{"formula": "MgTe", "sg": "P42/mnm", "case": "at 1.5 GPa", "xc": "DFT-PBEsol", "low-frequency dielectric constant": 8, "measured": "MgTe (β, wurtzite, P63mc) at ambient pressure: static permittivity = 6.1"}
{"formula": "Cs2KRbAg2Sb2", "sg": "Pm", "xc": "DFT-PBEsol", "remark": "doubtful", "low-frequency dielectric constant": 12}
{"formula": "CsRb₅Au₂Br₄", "sg": "No. 12", "case": "-1.5% biaxial strain in the (001) plane, other dimensions held", "xc": "DFT-r2SCAN", "low-frequency dielectric constant": 5}
{"formula": "CsRbLiInH6", "sg": "P3m1", "case": "+0.8% biaxial strain in the (0001) plane", "xc": "DFT-r2SCAN", "low-frequency dielectric constant": 10}
{"formula": "Ge₃Ga₃Sb₃Se₂S", "sg": "No. 157", "xc": "r2SCAN+D3(BJ)-ATM", "remark": "doubtful", "low-frequency dielectric constant": 12}
{"formula": "theta-Al₂O₃", "sg": "No. 12", "case": "-1.5% uniaxial strain along [010]", "xc": "DFT-r2SCAN", "low-frequency dielectric constant": 8, "measured": "unstrained Al2O3 (R-3c): static permittivity = 9.9 (ceramic, 99% alumina)"}
{"formula": "Be₂Cd₃STe₄", "sg": "No. 44", "case": "at 8 GPa", "xc": "DFT-PBEsol", "remark": "doubtful", "low-frequency dielectric constant": 11}
{"formula": "Bi₆O₈S", "sg": "No. 148", "xc": "DFT-r2SCAN", "low-frequency dielectric constant": 33}
{"formula": "Ag₂AuTlTiS₄", "sg": "No. 111", "xc": "DFT-PBEsol", "low-frequency dielectric constant": 10}
{"formula": "InTaO₄", "sg": "No. 12", "case": "+1.5% uniaxial strain along [010], other dimensions held", "xc": "DFT-PBEsol", "low-frequency dielectric constant": 17}
{"formula": "Sr₂OPo", "sg": "No. 129", "case": "+3% shear strain between [001] and [110]", "xc": "DFT-r2SCAN", "low-frequency dielectric constant": 13}
{"formula": "SrBaNBr", "sg": "No. 166", "xc": "DFT-r2SCAN", "low-frequency dielectric constant": 19}